Calculated properties

- all-(111) fcc Ir/rock-salt TaN/fcc Ir junction with 3 atomic planes of Ta-terminated TaN, listed from the bottom up, matched at 4:3:4 surface cells, strained by up to 0.7%, each crystal's close-packed rows turned from the last one's by 30° then 30°, the two leads aligned: r²SCAN (remark: an idealized interface) interlayer distance from the TaN to the overlying Ir 2.21 Å, d_min(N-Ir) between the TaN and the top Ir 3.58 Å, d_min(Ta-Ir) between the TaN and the top Ir 2.47 Å
- amorphous 1:1:2 indium-gallium-zinc oxide, O atom (bonded to 1 In and 3 Zn; to 1 In, 1 Ga and 2 Zn without the defect; 2.35 Å from the defect) at an O vacancy (charge +2; the missing O was bonded to 1 In, 1 Ga and 2 Zn; nearest metals Zn at 1.8 Å, In at 2.3 Å, Zn at 2.5 Å, Zn at 3.0 Å and Ga at 3.1 Å): LAK on r²SCAN geometries (remark: such values missed their lab check; a learned potential made the glass; includes a lasting rearrangement of the glass) ¹⁷O NMR quadrupolar coupling parameter C_Q -2.82 MHz
- beta-gallium oxide [#12], nearest-neighbor Si_Ga–V_Ga pair, charge -1, spin 1/2, on the Ga site with 4 O at a mean 1.84 Å and the Ga site with 4 O at a mean 1.84 Å, about Cs symmetry, nucleus: Ga with 6 O at 1.91 to 2.05 Å, 2.05 Å from the atom with the most spin, mean of 2 alike: r²SCAN on HSE06 geometries (remark: this charge is never the stable one) ⁶⁹Ga quadrupole coupling constant 10.5 MHz, spin-up minus spin-down electron count in the atom's Voronoi cell -0.006 electrons
- N(CH3)2(a) + N2H4(a) → HN(CH3)2(a) + NH2NH(a) on a Mo(110) surface: RPBE//rev-vdW-DF2 ΔE‡ from the separately adsorbed reactants 0.57 eV